Simulation summary

compound, symmetry, case, functional, defect formation energy of interstitial hydrogen in the +1 charge state for E_F at the top of the valence band [eV]
cubic Be31ZnC16, "I-43m, cubic", H_i, "r2SCAN, against HSE06's band edges", 1.95